r2SCAN gives SrSi2 [P6/mmm] a DOS within ~0.2 eV of E$_F$ of 0.574 states/eV per atom and a mean magnitude of the group velocity on the Fermi surface of 6.518 10⁵ m/s.

PBE gives TiVCo2 [Pmm2] a maximum first-shell bond length around titanium of 3.204 angstrom.

PET-OMAD-S (machine-learned potential) gives the tantalum zirconium carbide Ta$_6$ZrC$_7$ [Immm] a G$_H$ of 155.7 GPa, a Young's modulus (Voigt–Reuss–Hill average) of 396.8 GPa, a Poisson's ratio (Voigt–Reuss–Hill average) of 0.274, a polycrystalline longitudinal elastic wave velocity v$_l$ of 6.109 km/s, a polycrystalline transverse sound velocity of 3.406 km/s and a θ$_D$ from elastic constants of 505.5 K.

r2SCAN gives Ni$_3$SO$_6$ [R$\bar{3}$] a magnetic moment per atom of 0.0 Bohr magnetons per atom.